## clean Ru(0001) surface, band of the antisymmetric In-C stretch of CH3 bonded to In (one mode per cell) at the reacting site after the step InMe3 → InMe2* + Me*, 1.0 nm² cell
rev-vdW-DF2 results
remark: not checked against measurements; the product may have lower forms
IR intensity per cell from the dynamic dipole normal to the surface: 0.0 km/mol

## B_ad on free-standing ML 2H-MoSe2
HSE results
remark: the same atoms are lower as another defect; such sites, shapes and spins missed their lab check
total spin moment, charge state -1: 2 μ_B
minimum B–Se distance for defect charge -1: 1.98 Å
h_B above the outer atomic plane (q = -1): 0.05 Å
Bader charge on B (q = -1): 0.65 e

## gas-phase oxygen transfer Ir(hfac)(CO)2 + N2O → IrO(hfac)(CO)2 + N2, hfac: hexafluoroacetylacetonate
ωB97X-D3(BJ) results
entropy of the singlet transition state for step 1 of 2 relative to the separated reactants at 298 K and 1 bar: -126.0 J/(mol K)
zero-point vibrational energy (ZPVE) of the transition state relative to the separated reactants for singlet step 1 of 2: -8.6 kJ mol⁻¹

## isolated Zr adatom at the A step of stepped Ir(111) (square microfacet)
transition-state theory on r2SCAN+rVV10 results
remark: this method missed its lab check on barriers
hopping rate per path for step descent at 25 °C: 0.038 s⁻¹
hopping rate per path for step descent at 100 °C: 23 s⁻¹
hopping rate per path for step descent at 250 °C: 33000 s⁻¹
hopping rate per path for step descent at 400 °C: 1.9e+06 s⁻¹